## monoclinic hafnia, C_O-C_O, charge state +2, 3-fold coordinated O site, C1 symmetry
r2SCAN meta-GGA results
bond length C-C (at the defect): 1.247 Å
net spin moment: 0 μB

## reduced-density amorphous InGaZnO₄ (ρ = 5.53 g cm⁻³), O atom (bonded to 2 Ga and 1 Zn; 3.29 Å from the defect) at interstitial H (charge -1; as a hydroxyl; nearest metals Zn at 2.3 Å, Zn at 2.4 Å, Ga at 3.0 Å, In at 3.0 Å and Zn at 3.0 Å)
r2SCAN meta-GGA results
remark: not checked against measurements; a learned potential made the glass; metals trap two of the electrons, and in HSE06 such forms are almost never as stable as charge +1; includes a lasting rearrangement of the glass; without the cell's charged background, about 0.2 eV higher per unit of positive charge; with the core hole its sign may differ
initial-state O 1s binding-energy shift (relative to its element's mean in the defect-free film): 0.18 eV
initial-state O 1s binding-energy shift (relative to the same atom without the defect): -0.13 eV